r²SCAN+rVV10 predicts that amorphous Hf0.65Al0.27Si0.08O1.865 (remark: a learned potential made the glass) has a harmonic cV at 500 K of 0.400 J g⁻¹ K⁻¹ and a harmonic cV at 600 K of 0.417 J g⁻¹ K⁻¹. r²SCAN+rVV10 gives amorphous Hf0.4Y0.23Al0.21Zr0.16OxNy (N/(N+O) = 0.07) (remark: a learned potential made the glass) a harmonic cV at 100 K of 0.145 J g⁻¹ K⁻¹, a harmonic cV at 150 K of 0.222 J g⁻¹ K⁻¹, a harmonic cV at 200 K of 0.284 J g⁻¹ K⁻¹, a harmonic cV at 250 K of 0.330 J g⁻¹ K⁻¹, a harmonic cV at 300 K of 0.364 J g⁻¹ K⁻¹ and a harmonic cV at 400 K of 0.408 J g⁻¹ K⁻¹. r²SCAN+rVV10 gives amorphous C0.64Si0.22H0.14 (ρ = 2.324 g/cm³) (remark: a learned potential made the glass) a harmonic cV at 100 K of 0.193 J g⁻¹ K⁻¹, a harmonic cV at 150 K of 0.359 J g⁻¹ K⁻¹, a harmonic cV at 200 K of 0.520 J g⁻¹ K⁻¹, a harmonic cV at 250 K of 0.667 J g⁻¹ K⁻¹, a harmonic cV at 300 K of 0.799 J g⁻¹ K⁻¹ and a harmonic cV at 400 K of 1.02 J g⁻¹ K⁻¹. r²SCAN+rVV10 predicts that amorphous In0.68Ga0.32O1.5 (remark: a learned potential made the glass) has a harmonic cV at 100 K of 0.176 J g⁻¹ K⁻¹, a harmonic cV at 150 K of 0.255 J g⁻¹ K⁻¹, a harmonic cV at 200 K of 0.315 J g⁻¹ K⁻¹, a harmonic cV at 250 K of 0.359 J g⁻¹ K⁻¹, a harmonic cV at 300 K of 0.391 J g⁻¹ K⁻¹ and a harmonic cV at 400 K of 0.431 J g⁻¹ K⁻¹. r²SCAN+rVV10 predicts that amorphous Pb0.5Ta0.5O1.75 (remark: a learned potential made the glass) has a harmonic cV at 100 K of 0.132 J g⁻¹ K⁻¹, a harmonic cV at 150 K of 0.174 J g⁻¹ K⁻¹, a harmonic cV at 200 K of 0.205 J g⁻¹ K⁻¹, a harmonic cV at 250 K of 0.228 J g⁻¹ K⁻¹, a harmonic cV at 300 K of 0.245 J g⁻¹ K⁻¹ and a harmonic cV at 400 K of 0.267 J g⁻¹ K⁻¹. r²SCAN+rVV10 predicts that an amorphous solid of 71.0% In2O3, 29.0% ZnO by moles (remark: a learned potential made the glass) has a harmonic cV at 500 K of 0.428 J g⁻¹ K⁻¹ and a harmonic cV at 600 K of 0.439 J g⁻¹ K⁻¹. r²SCAN+rVV10 predicts that amorphous Al80Ca20 oxynitride with 41% N (remark: a learned potential made the glass) has a harmonic cV at 100 K of 0.233 J g⁻¹ K⁻¹, a harmonic cV at 150 K of 0.401 J g⁻¹ K⁻¹, a harmonic cV at 200 K of 0.548 J g⁻¹ K⁻¹, a harmonic cV at 250 K of 0.667 J g⁻¹ K⁻¹, a harmonic cV at 300 K of 0.760 J g⁻¹ K⁻¹ and a harmonic cV at 400 K of 0.887 J g⁻¹ K⁻¹. r²SCAN+rVV10 predicts that amorphous Y0.45Ta0.24Ti0.22Sc0.09O1.85 (remark: a learned potential made the glass) has a harmonic cV at 100 K of 0.173 J g⁻¹ K⁻¹, a harmonic cV at 150 K of 0.264 J g⁻¹ K⁻¹, a harmonic cV at 200 K of 0.335 J g⁻¹ K⁻¹, a harmonic cV at 250 K of 0.386 J g⁻¹ K⁻¹, a harmonic cV at 300 K of 0.423 J g⁻¹ K⁻¹ and a harmonic cV at 400 K of 0.471 J g⁻¹ K⁻¹. r²SCAN+rVV10 predicts that amorphous In0.54Al0.25W0.12Zn0.09O1.635 (remark: a learned potential made the glass) has a harmonic cV at 500 K of 0.474 J g⁻¹ K⁻¹ and a harmonic cV at 600 K of 0.491 J g⁻¹ K⁻¹. r²SCAN+rVV10 gives amorphous Ti10Te90 oxide (remark: a learned potential made the glass) a harmonic cV at 100 K of 0.189 J g⁻¹ K⁻¹, a harmonic cV at 150 K of 0.262 J g⁻¹ K⁻¹, a harmonic cV at 200 K of 0.316 J g⁻¹ K⁻¹, a harmonic cV at 250 K of 0.356 J g⁻¹ K⁻¹, a harmonic cV at 300 K of 0.385 J g⁻¹ K⁻¹ and a harmonic cV at 400 K of 0.424 J g⁻¹ K⁻¹. r²SCAN+rVV10 gives amorphous C0.61B0.19H0.12N0.08 (ρ = 2.647 g/cm³) (remark: a learned potential made the glass; the glass is under strong stress) a harmonic cV at 500 K of 1.38 J g⁻¹ K⁻¹ and a harmonic cV at 600 K of 1.57 J g⁻¹ K⁻¹. r²SCAN+rVV10 predicts that amorphous Ge47Se30Te23 (remark: a learned potential made the glass) has a harmonic cV at 500 K of 0.282 J g⁻¹ K⁻¹ and a harmonic cV at 600 K of 0.283 J g⁻¹ K⁻¹. r²SCAN+rVV10 predicts that amorphous Zn67Ga33 oxide (remark: a learned potential made the glass) has a harmonic cV at 500 K of 0.572 J g⁻¹ K⁻¹ and a harmonic cV at 600 K of 0.589 J g⁻¹ K⁻¹. r²SCAN gives amorphous Zr62Nb22P10Si6 (remark: a learned potential made the glass) a harmonic cV at 100 K of 0.197 J g⁻¹ K⁻¹, a harmonic cV at 150 K of 0.244 J g⁻¹ K⁻¹, a harmonic cV at 200 K of 0.267 J g⁻¹ K⁻¹, a harmonic cV at 250 K of 0.279 J g⁻¹ K⁻¹, a harmonic cV at 300 K of 0.287 J g⁻¹ K⁻¹ and a harmonic cV at 400 K of 0.294 J g⁻¹ K⁻¹. r²SCAN+rVV10 predicts that amorphous Si0.62Ca0.38OxNy (N/(N+O) = 0.22) (remark: a learned potential made the glass) has a harmonic cV at 100 K of 0.271 J g⁻¹ K⁻¹, a harmonic cV at 150 K of 0.423 J g⁻¹ K⁻¹, a harmonic cV at 200 K of 0.545 J g⁻¹ K⁻¹, a harmonic cV at 250 K of 0.642 J g⁻¹ K⁻¹, a harmonic cV at 300 K of 0.721 J g⁻¹ K⁻¹ and a harmonic cV at 400 K of 0.836 J g⁻¹ K⁻¹. r²SCAN+rVV10 predicts that amorphous Ga62Zn38 oxide (remark: a learned potential made the glass) has a harmonic cV at 500 K of 0.578 J g⁻¹ K⁻¹ and a harmonic cV at 600 K of 0.597 J g⁻¹ K⁻¹. r²SCAN+rVV10 predicts that amorphous Hf65Zr19Y11Ti5 oxide (remark: a learned potential made the glass) has a harmonic cV at 100 K of 0.130 J g⁻¹ K⁻¹, a harmonic cV at 150 K of 0.196 J g⁻¹ K⁻¹, a harmonic cV at 200 K of 0.249 J g⁻¹ K⁻¹, a harmonic cV at 250 K of 0.288 J g⁻¹ K⁻¹, a harmonic cV at 300 K of 0.316 J g⁻¹ K⁻¹ and a harmonic cV at 400 K of 0.352 J g⁻¹ K⁻¹. r²SCAN+rVV10 predicts that amorphous Hf0.56Nb0.44O2.22 (remark: a learned potential made the glass) has a harmonic cV at 500 K of 0.403 J g⁻¹ K⁻¹ and a harmonic cV at 600 K of 0.417 J g⁻¹ K⁻¹. r²SCAN+rVV10 gives amorphous Ge49Se40Te11 (remark: a learned potential made the glass) a harmonic cV at 500 K of 0.302 J g⁻¹ K⁻¹ and a harmonic cV at 600 K of 0.304 J g⁻¹ K⁻¹. r²SCAN+rVV10 gives amorphous C0.42N0.28Si0.25H0.05 (ρ = 2.903 g/cm³) (remark: a learned potential made the glass; the alloy has partly unmixed) a harmonic cV at 100 K of 0.142 J g⁻¹ K⁻¹, a harmonic cV at 150 K of 0.293 J g⁻¹ K⁻¹, a harmonic cV at 200 K of 0.446 J g⁻¹ K⁻¹, a harmonic cV at 250 K of 0.589 J g⁻¹ K⁻¹, a harmonic cV at 300 K of 0.716 J g⁻¹ K⁻¹ and a harmonic cV at 400 K of 0.922 J g⁻¹ K⁻¹. r²SCAN+rVV10 predicts that amorphous Ge44Te45Se11 (remark: a learned potential made the glass) has a harmonic cV at 500 K of 0.251 J g⁻¹ K⁻¹ and a harmonic cV at 600 K of 0.252 J g⁻¹ K⁻¹. r²SCAN gives amorphous Co60P25Zr15 (remark: a learned potential made the glass) a harmonic cV at 100 K of 0.221 J g⁻¹ K⁻¹, a harmonic cV at 150 K of 0.304 J g⁻¹ K⁻¹, a harmonic cV at 200 K of 0.350 J g⁻¹ K⁻¹, a harmonic cV at 250 K of 0.378 J g⁻¹ K⁻¹, a harmonic cV at 300 K of 0.394 J g⁻¹ K⁻¹ and a harmonic cV at 400 K of 0.413 J g⁻¹ K⁻¹. r²SCAN gives amorphous B12Co77Fe11 (remark: a learned potential made the glass) a harmonic cV at 500 K of 0.451 J g⁻¹ K⁻¹ and a harmonic cV at 600 K of 0.458 J g⁻¹ K⁻¹. r²SCAN+rVV10 predicts that amorphous Zr0.93Hf0.07O2 (remark: a learned potential made the glass) has a harmonic cV at 100 K of 0.167 J g⁻¹ K⁻¹, a harmonic cV at 150 K of 0.265 J g⁻¹ K⁻¹, a harmonic cV at 200 K of 0.342 J g⁻¹ K⁻¹, a harmonic cV at 250 K of 0.398 J g⁻¹ K⁻¹, a harmonic cV at 300 K of 0.439 J g⁻¹ K⁻¹ and a harmonic cV at 400 K of 0.490 J g⁻¹ K⁻¹. r²SCAN+rVV10 gives amorphous Ge47S53 (remark: a learned potential made the glass) a harmonic cV at 100 K of 0.275 J g⁻¹ K⁻¹, a harmonic cV at 150 K of 0.355 J g⁻¹ K⁻¹, a harmonic cV at 200 K of 0.401 J g⁻¹ K⁻¹, a harmonic cV at 250 K of 0.428 J g⁻¹ K⁻¹, a harmonic cV at 300 K of 0.444 J g⁻¹ K⁻¹ and a harmonic cV at 400 K of 0.462 J g⁻¹ K⁻¹. r²SCAN+rVV10 predicts that amorphous Hf0.71Ti0.14Al0.09Zr0.06O1.955 (remark: a learned potential made the glass) has a harmonic cV at 100 K of 0.126 J g⁻¹ K⁻¹, a harmonic cV at 150 K of 0.192 J g⁻¹ K⁻¹, a harmonic cV at 200 K of 0.246 J g⁻¹ K⁻¹, a harmonic cV at 250 K of 0.286 J g⁻¹ K⁻¹, a harmonic cV at 300 K of 0.316 J g⁻¹ K⁻¹ and a harmonic cV at 400 K of 0.355 J g⁻¹ K⁻¹. r²SCAN+rVV10 predicts that amorphous Si0.58Sr0.35Ba0.07O1.58 (remark: a learned potential made the glass) has a harmonic cV at 100 K of 0.243 J g⁻¹ K⁻¹, a harmonic cV at 150 K of 0.344 J g⁻¹ K⁻¹, a harmonic cV at 200 K of 0.422 J g⁻¹ K⁻¹, a harmonic cV at 250 K of 0.484 J g⁻¹ K⁻¹, a harmonic cV at 300 K of 0.534 J g⁻¹ K⁻¹ and a harmonic cV at 400 K of 0.608 J g⁻¹ K⁻¹. r²SCAN+rVV10 gives amorphous Ti75Bi25 oxide (remark: a learned potential made the glass) a harmonic cV at 500 K of 0.542 J g⁻¹ K⁻¹ and a harmonic cV at 600 K of 0.560 J g⁻¹ K⁻¹. r²SCAN+rVV10 predicts that amorphous As29Se33Si38 (remark: a learned potential made the glass) has a harmonic cV at 500 K of 0.407 J g⁻¹ K⁻¹ and a harmonic cV at 600 K of 0.413 J g⁻¹ K⁻¹. r²SCAN+rVV10 gives amorphous Ge33Se20Te47 (remark: a learned potential made the glass) a harmonic cV at 500 K of 0.247 J g⁻¹ K⁻¹ and a harmonic cV at 600 K of 0.248 J g⁻¹ K⁻¹. r²SCAN+rVV10 predicts that amorphous Al0.9Mg0.1OxNy (N/(N+O) = 0.5) (remark: a learned potential made the glass) has a harmonic cV at 100 K of 0.209 J g⁻¹ K⁻¹, a harmonic cV at 150 K of 0.385 J g⁻¹ K⁻¹, a harmonic cV at 200 K of 0.544 J g⁻¹ K⁻¹, a harmonic cV at 250 K of 0.676 J g⁻¹ K⁻¹, a harmonic cV at 300 K of 0.781 J g⁻¹ K⁻¹ and a harmonic cV at 400 K of 0.926 J g⁻¹ K⁻¹. r²SCAN+rVV10 gives amorphous Ta0.51Al0.31Zr0.18O2.1 (remark: a learned potential made the glass) a harmonic cV at 500 K of 0.445 J g⁻¹ K⁻¹ and a harmonic cV at 600 K of 0.464 J g⁻¹ K⁻¹.